Calculations on the (1 1 $\bar{1}$) surface of AuInI$_{4}$ (P2$_{1}$/m) with r²SCAN+rVV10 yield a surface formation energy of 0.15 J/m^2.
With DFT-PBEsol, we obtain for the (11-1) surface of Mg2Ni7 (C2/m) a surface formation energy of 2.06 J/m^2.
With r²SCAN+U, we obtain for the (1 1 1) surface of ZnFeO(PO$_{4}$) (Cc) (remark: perhaps lowered by a distortion) a surface formation energy of 0.88 J/m^2.
With DFT-r2SCAN, we obtain for the (20$\bar{2}$1) surface of Ta$_{2}$AuAl$_{3}$ (P6$_{3}$/mmc) a surface formation energy of 2.02 J/m^2.
Calculations on the (112) surface of V4Mo3Al (P4/mmm) with DFT-r2SCAN yield a surface formation energy of 2.65 J/m^2.
With DFT-r2SCAN, we obtain for the (0 1 0) surface of BaAg$_{2}$SiS$_{4}$ (I222) a surface formation energy of 0.35 J/m^2.
Calculations on the (01$\bar{1}$2) surface of Mn$_{2}$Ga$_{3}$ (P$\bar{3}$m1) with DFT-r2SCAN yield a surface formation energy of 1.15 J/m^2.
Calculations on the (0 1 0) surface of calcium dihydrogen arsenate (CaH$_{4}$As$_{2}$O$_{8}$) (P$\bar{1}$) with r²SCAN+rVV10 yield a surface formation energy of 0.45 J/m^2.
With DFT-r2SCAN, we obtain for the (111) surface of Cu2MnSiTe4 (I-42m) (remark: may be polar) a surface formation energy of 0.43 J/m^2.
Calculations on the (001) surface of Ti2NbZn (P4/mmm) with DFT-r2SCAN yield a surface formation energy of 1.71 J/m^2.
With DFT-r2SCAN, we obtain for the (10-12) surface of CaAuP (P63/mmc) a surface formation energy of 0.79 J/m^2.
With DFT-r2SCAN, we obtain for the (1 1 2) surface of TbMn$_{2}$Ge$_{2}$ (I4/mmm) a surface formation energy of 1.27 J/m^2.
With DFT-r2SCAN, we obtain for the (0001) surface of NbFe$_{6}$Ge$_{6}$ (P6/mmm) a surface formation energy of 1.20 J/m^2.
With r²SCAN+rVV10, we obtain for the (40-1) surface of Sn5Se6 (C2/m) a surface formation energy of 0.27 J/m^2.
Calculations on the (0 6 1) surface of Zr$_{2}$Ru$_{5}$Si$_{3}$ (Cmc2$_{1}$) with DFT-r2SCAN yield a surface formation energy of 2.36 J/m^2.
With DFT-r2SCAN, we obtain for the (100) surface of B2 FeCo (Pm-3m) a surface formation energy of 2.97 J/m^2.